## Sr2CaSnTe4 (P2/m), neutral Sr vacancy (site 1 of 2), 32-atom cell, from the pure elements
HSE results
remark: doubtful: it includes the strain energy of another functional's geometry
defect formation energy: 4.9 eV

## BaTeI (C2/m), Va_Ba^0 defect, supercell size: 30 atoms, reference: pure elements
SCAN+rVV10 results
remark: doubtful: it includes the strain energy of another functional's geometry
defect formation energy: 5.8 eV

## Ti3NTe (Cmcm), H_i^0 defect, supercell size: 30 atoms, reference: pure elements
vdW-DF results
remark: doubtful: it includes the strain energy of another functional's geometry
defect formation energy: -0.3 eV

## CaY8 (I4/mmm), neutral Y vacancy (next to 2 Ca and 10 Y), 27-atom cell, Y-rich
GGA-PBEsol results
defect formation energy: 1.6 eV

## InGa3AsSb3 (Pmm2), Va_Sb^0 defect (site 2 of 3), supercell size: 32 atoms, reference: pure elements
HSE results
remark: doubtful: it includes the strain energy of another functional's geometry
defect formation energy: 2.4 eV

## MgScCrS4 (Imma), Sc_Mg^0 defect, supercell size: 28 atoms, reference: pure elements
r²SCAN results
defect formation energy: -0.5 eV

## WMo2Se6, Mo_Se^0 defect (next to 2 Mo and 1 W) in a sheet, supercell size: 27 atoms, reference: pure elements
GGA-PBEsol results
defect formation energy: 5.4 eV

## Hf5TiN5 (C2/m), Va_N^0 defect (site 3 of 3), supercell size: 33 atoms, reference: pure elements
r2SCAN+SOC results
remark: doubtful: it includes the strain energy of another functional's geometry
defect formation energy: 3.9 eV